DFT results

gaseous InMe2(dmae)⁺, doublet, cation of: (2-dimethylaminoethoxo)dimethylindium / ωB97X-D3(BJ) / zero-point energy: 5.887 eV
OH-terminated α-cristobalite SiO2(101) with 4.9 single Si-OH groups per nm², cell's unreacted O-H bonds (5, held in place) around the step O-H* + InMe3 → O-InMe2* + CH4, 1.6 nm² per periodic cell / PBEsol Born charges (remark: not checked against measurements; rough, from few k-points) / summed infrared intensity of their stretches (before the step, field normal to the surface): 34 km/mol
amorphous Ta2O5, reaction Ta-O + H2 → Ta-H + H-O of one molecule with one Ta-O bond, at one 1.98 Å bond picked for a low transition state and for a low product, with the attacked Ta bonded to 5 O, and the leaving O to 2 Ta at an angle of 105° to the bond / r2SCAN on r2SCAN+rVV10 geometries (remark: barely checked against measurements; a learned potential made the glass; other bonds change too; probably about 0.2 eV too low, to judge by coupled cluster on molecules; the search is unsure in glasses with a metal; reducing the cations instead may be far more favourable; the attacked bond doesn't fully break) / transition-state energy (relative to the free gas and the empty glass): 0.79 eV / activation barrier (from the molecule's lowest state beside the bond): 0.74 eV
twofold-coordinated N with a dangling bond (bonded to two Si) near Si3N4/GaN interfaces on polar GaN faces, 2.4 Å into the amorphous Si3N4 from interface 2, the N face, (000-1), of GaN against Si3N4, total charge 0, reaction: N-H + H′2 → N-H′ + HH′ / r2SCAN + transition-state theory with a kT/h prefactor (remark: one path at one site in one model; an end point may not be fully relaxed; more than one step, with one saddle converged; not checked against measurements) / log10 of the zero-point-corrected reverse rate per second (at 125 °C): -1.2 / log10 of the zero-point-corrected reverse rate per second (at 400 °C): 4.8